DFT results

amorphous InGaZnO₄ (a-InGaZnO₄), O atom (bonded to 2 In and 2 Zn; 3.84 Å from the defect) at an O vacancy (charge +2; the missing O was bonded to 1 In, 1 Ga and 2 Zn; nearest metals Zn at 2.2 Å, Zn at 2.4 Å, In at 2.4 Å, Ga at 3.0 Å and In at 3.6 Å) | HSE06 on r2SCAN geometries (remark: such values missed their lab check; a learned potential made the glass; includes a lasting rearrangement of the glass) | ¹⁷O quadrupolar coupling constant C_Q 2.24 MHz